Relaxed structures from a DFT study of Ge on Zn's site in ZnS (F-43m)

They can include metastable forms, forms that only their symmetry keeps from distorting, and reference structures, such as a clean host or a free molecule. Many lattices were held, and may come from another functional. Learned potentials proposed many of the starting structures, and made any amorphous part.

A supercell with the defect (1 Ge, 108 S and 107 Zn atoms), relaxed in r2SCAN:
216
Lattice="0 16.1704 0 -16.1704 0 0 0 0 16.1704" pbc="T T T"
Zn -10.775 0.008 0.005
Zn -5.389 0.003 0.005
Zn -0.003 0.006 0.004
Zn -13.475 2.695 0.001
Zn -8.082 2.696 0.005
Zn -2.696 2.696 0.004
Zn -10.777 5.384 0.004
Zn -5.389 5.389 0.004
Zn -0.004 5.384 0.004
Zn -13.47 8.046 0.039
Zn -8.079 8.081 0.004
Zn -2.701 8.081 0.004
Zn -10.734 10.777 0.048
Zn -5.39 10.78 0.001
Zn -0.038 10.785 0.038
Zn -13.477 13.521 0.047
Zn -8.077 13.481 0.005
Zn -2.701 13.478 0.004
S -14.825 1.351 1.35
S -12.126 4.039 1.35
S -9.432 6.737 1.349
S -4.046 12.13 1.35
S -1.348 14.824 1.348
S -4.042 1.349 1.35
S -9.427 1.352 1.353
S -6.736 4.043 1.35
S -1.351 4.04 1.351
S -14.828 6.709 1.376
S -4.045 6.734 1.351
S -12.124 9.43 1.352
S -6.734 9.431 1.35
S -1.375 9.428 1.375
S -14.825 12.132 1.351
S -9.397 12.136 1.383
S -6.733 14.828 1.353
S -12.12 14.858 1.383
Zn -13.48 0.022 2.717
Zn -8.082 0.003 2.698
Zn -2.696 0.001 2.696
Zn -10.776 2.696 2.698
Zn -5.389 2.696 2.697
Zn -0.004 2.696 2.696
Zn -13.47 5.371 2.715
Zn -8.084 5.389 2.696
Zn -2.697 5.388 2.697
Zn -10.777 8.081 2.701
Zn -5.389 8.081 2.697
Zn -0.004 8.081 2.701
Zn -13.474 10.781 2.696
Zn -8.063 10.776 2.718
Zn -2.714 10.785 2.714
Zn -10.775 13.48 2.704
Zn -5.389 13.479 2.698
Zn -0.004 13.478 2.701
S -6.736 1.349 4.044
S -1.35 1.349 4.042
S -14.828 4.036 4.049
S -9.429 4.043 4.043
S -4.043 4.042 4.043
S -12.126 6.735 4.046
S -6.736 6.735 4.042
S -1.351 6.734 4.045
S -14.823 9.433 4.042
S -9.43 9.431 4.047
S -4.049 9.428 4.049
S -12.127 12.129 4.043
S -1.35 12.13 4.046
S -14.825 14.826 4.047
S -9.427 14.828 4.047
S -4.043 14.826 4.042
S -12.122 1.356 4.052
S -6.729 12.134 4.052
Zn -10.776 0.002 5.392
Zn -5.39 0.001 5.39
Zn -0.005 0.003 5.389
Zn -13.475 2.697 5.388
Zn -8.084 2.695 5.39
Zn -2.697 2.696 5.389
Zn -10.777 5.387 5.389
Zn -5.389 5.388 5.389
Zn -0.004 5.389 5.389
Zn -13.475 8.084 5.39
Zn -8.082 8.08 5.39
Zn -2.696 8.081 5.389
Zn -10.78 10.78 5.391
Zn -5.389 10.781 5.388
Zn -0.001 10.78 5.39
Zn -13.475 13.476 5.391
Zn -8.083 13.479 5.392
Zn -2.698 13.479 5.389
S -9.43 1.347 6.738
S -4.044 1.35 6.736
S -14.828 1.357 6.728
S -12.122 4.033 6.729
S -6.736 4.041 6.736
S -1.35 4.043 6.737
S -14.825 6.735 6.734
S -9.427 6.733 6.733
S -4.042 6.735 6.737
S -12.128 9.433 6.739
S -6.728 9.427 6.728
S -1.35 9.431 6.734
S -14.823 12.128 6.739
S -9.431 12.13 6.735
S -4.052 12.134 6.728
S -12.126 14.825 6.735
S -6.738 14.826 6.738
S -1.353 14.828 6.733
Zn -13.471 0.022 8.063
Zn -8.085 0 8.085
Zn -2.698 0.003 8.082
Zn -10.776 2.694 8.083
Zn -5.39 2.695 8.084
Zn -0.005 2.696 8.082
Zn -13.48 5.368 8.063
Zn -8.082 5.387 8.082
Zn -2.696 5.389 8.084
Zn -10.775 8.08 8.077
Zn -5.39 8.08 8.082
Zn -0.004 8.082 8.079
Zn -13.476 10.78 8.087
Zn -8.064 10.784 8.064
Zn -2.718 10.776 8.063
Zn -10.78 13.476 8.082
Zn -5.392 13.479 8.083
Zn -0.006 13.481 8.077
S -6.738 1.348 9.429
S -12.126 1.35 9.431
S -1.353 1.353 9.427
S -14.825 4.039 9.43
S -9.427 4.038 9.427
S -4.043 4.043 9.429
S -12.12 6.702 9.397
S -6.733 6.733 9.427
S -1.348 6.737 9.432
S -14.826 9.429 9.431
S -9.4 9.425 9.4
S -4.047 9.431 9.43
S -12.126 12.129 9.433
S -6.735 12.13 9.431
S -1.384 12.136 9.396
S -9.433 14.823 9.433
S -4.048 14.828 9.427
S -14.831 14.857 9.398
Zn -13.477 8.039 10.735
Zn -10.739 10.778 10.739
Zn -0.048 10.779 10.733
Zn -13.478 13.518 10.738
Zn -10.78 0.003 10.779
Zn -5.392 0.002 10.776
Zn -0.006 0.008 10.775
Zn -13.475 2.695 10.78
Zn -8.083 2.694 10.777
Zn -2.698 2.696 10.777
Zn -10.775 5.382 10.775
Zn -5.389 5.388 10.777
Zn -0.003 5.385 10.777
Zn -8.077 8.08 10.775
Zn -2.701 8.082 10.777
Zn -5.39 10.78 10.78
Zn -8.082 13.476 10.779
Zn -2.704 13.481 10.775
S -11.994 9.29 11.996
S -14.969 12.264 11.991
S -14.823 1.346 12.127
S -9.431 1.35 12.126
S -4.052 1.357 12.122
S -12.127 4.043 12.127
S -6.729 4.033 12.122
S -1.35 4.039 12.126
S -14.825 6.734 12.124
S -9.397 6.702 12.12
S -4.046 6.736 12.126
S -6.739 9.432 12.127
S -1.351 9.43 12.124
S -9.433 12.129 12.126
S -4.043 12.129 12.127
S -12.126 14.822 12.126
S -6.735 14.825 12.126
S -1.384 14.86 12.119
Zn -13.476 -0.001 13.475
Zn -8.064 0.021 13.472
Zn -2.718 0.023 13.48
Zn -10.78 2.695 13.475
Zn -5.389 2.697 13.475
Zn -0.001 2.695 13.475
Zn -13.474 5.389 13.474
Zn -8.063 5.367 13.48
Zn -2.714 5.371 13.47
Zn -10.734 8.037 13.478
Zn -0.039 8.047 13.47
Zn -5.39 8.084 13.475
Ge -13.468 10.791 13.464
Zn -8.086 10.78 13.476
Zn -2.696 10.782 13.474
Zn -10.739 13.516 13.477
Zn -5.39 13.476 13.475
Zn -0.048 13.522 13.477
S -12.127 1.346 14.823
S -6.728 1.357 14.828
S -1.35 1.351 14.825
S -14.823 4.043 14.823
S -9.43 4.039 14.825
S -4.049 4.036 14.828
S -12.124 6.734 14.826
S -6.734 6.735 14.825
S -1.375 6.71 14.828
S -9.43 9.429 14.826
S -4.042 9.433 14.823
S -6.739 12.128 14.823
S -1.351 12.132 14.825
S -14.826 14.825 14.826
S -4.047 14.826 14.825
S -9.4 14.856 14.83
S -14.938 9.316 14.939
S -11.994 12.259 14.966
